Simulation summary

We ran MACE-MPA-0 (machine-learned potential) on the (001) surface plane of low cristobalite (silicon dioxide) (thickness t = 5.3 Å) and found that its specific surface energy is 1.9 J m-2. In the lab, SiO2 (phase not stated) shows a mean surface energy of 0.287 J/m² (surface free energy in vacuo).
When the (001) surface plane of W2MoSi6 [C222] (thickness t = 19.8 Å) is calculated with r2SCAN, the specific surface energy is 2.1 J m-2.